Simulation summary

When Tl2CdSnTe4 in I-42m (temperature: 900, carriers: electrons, doping: 19) is calculated with r²SCAN, the n-type power factor anisotropy at 900 K (AMSET, best-axis peak over worst-axis value at the same doping) is 1.1, the maximum figure of merit zT under electron doping at 900 K using an assumed lattice thermal conductivity is 0.76, the deformation potential constant E_1 for electrons is 1.0 eV and the ε_∞ used in AMSET is 11.7.